Compound  Case  Theory  Remark  Result
clean Ru(0001)  reaction C6H13S* → C6H12 + SH* at a full inhibitor layer of hexanethiol (bound by HexSH → C6H13S* + ½ H2; 5.7 per nm²), simulation cell cross-section 1.57 nm²  RPBE//r2SCAN+rVV10  r2SCAN+rVV10 missed its lab check on layers' densities and losses; other bonds change too  reaction energy (to the separated products) 0.07 eV; desorption energy of the gaseous product -1.24 eV
the reaction MoH2Cp2* + H* → MoH2(Cp)* + CpH* on Mo(110)  -  optB88-vdW//rev-vdW-DF2  this method puts whole depositions too far uphill  reaction energy (each species adsorbed separately) -1.31 eV
amorphous SiO2 with 4.1×10¹⁴ OH/cm²  reaction O-H* + HfCp2Cl2 → O-Hf(C5H5)2Cl* + HCl (HfCp2Cl2 = dichlorobis(cyclopentadienyl)hafnium) at a full inhibitor layer of (dimethylamino)trimethylsilane (bound by SiMe3(NMe2) + H* → SiC3H9* + C2H7N; 2.8 per nm²), simulation cell cross-section 1.45 nm²  r2SCAN+rVV10  not checked against measurements; one patch of a glass that a learned potential made; the slab has a lower form  reaction energy (from the separated reactants to the adsorbed products) 2.25 eV; reaction energy (from the separated reactants to the separated products) 2.18 eV